Simulation summary

hexagonal GST-147 (P3̄m1)
functional: DFT-LDA
calculated VBM–CBM gap: 0.22 eV
experiment: GeSb4Te7 (amorphous): optical gap 0.5 eV (film, optical transmission)